Computed values

Mn3N (space group P6_322) / r2SCAN meta-GGA / magnetic moment: 0.00 μB per atom
Ga2Si2O7 (space group P2_1/c) / r2SCAN meta-GGA / magnetic moment: 0.00 μB per atom